BaMnRhP2 (#119), Re_Mn center, substitution level 1/5 by HSEsol → DOS within ~0.4 eV of E_F 0.315 states/eV per atom
Sn3S4Se2, neutral Se_Sn center (next to 5 S and 1 Se) in a sheet, 27-atom supercell, elemental reference states by LDA (remark: doubtful: it includes the strain energy of another functional's geometry) → E_form 1.98 eV
Y4C5 (#55), P_C center (site 1 of 3), substitution level 1/20 by PBEsol → substitution energy E_sub -1.90 eV
4H-ZnS, C_S center (site 1 of 2), substitution level 1/16 by HSE06 (remark: doubtful: it includes the strain energy of another functional's geometry) → substitution energy E_sub 6.94 eV
La3GaO (#123), (110) surface, film 8.0 angstroms in thickness by HSE06 → WF 2.69 eV
MnFeCo3NiPd2 (#12) by PBEsol → mean Ni–neighbor distance (12 nearest neighbors) 2.564 Å, mean Pd–neighbor distance (12 nearest neighbors) 2.564 Å
Au2Ag3In2 (#12) by r2SCAN+SOC (remark: doubtful: it includes the strain energy of another functional's geometry) → formation energy per atom -0.10 eV/atom
hexagonal diamond Si (#194), (10-11) surface, H-capped slab of thickness 10.3 Å by HSE06 → centre-to-centre vertical distance between the film's highest and lowest atoms other than hydrogen 9.393 Å, shortest distance between non-H atoms 2.317 Å
KCuTe (#187), (11-20) surface, film 19.7 angstroms in thickness by HISS → calculated direct band gap 2.224 eV
Hf8C5N3 (#166), neutral v_C center (site 2 of 3), 32-atom host supercell by SCAN+rVV10 → DOS within ~0.4 eV of E_F 0.213 states/eV per atom
K2LiScCl6 (#87) by MS0 (remark: doubtful: it includes the strain energy of another functional's geometry) → formation energy per atom -2.21 eV/atom
LiInSi2O6 clinopyroxene, Sb_Si center, substitution level 1/8 by PET-OMat-S (machine-learned potential) → substitution energy E_sub 6.12 eV